DFT results

Co-Ni-Ir compound Co₄NiIr₄ [#139]; DFT (r2SCAN); ηQ(Co): 0.24
CuAl₂(101) on a trigonal GeO₂(101̄1) substrate; r2SCAN+rVV10; interface dipole Δ: 0.08 eV
double perovskite Ba₂InNbO₆, F incorporated on the O sublattice, growth conditions most conducive to defect formation; r2SCAN with HSE06 band edges (remark: further charges may be stable); formation energy with the Fermi level at midgap: -0.09 eV
YMoB4 [Pbam], holes; HSE06+SOC; Seebeck coefficient at 900 K and a carrier concentration of 1e+18 cm⁻³: -4 uV/K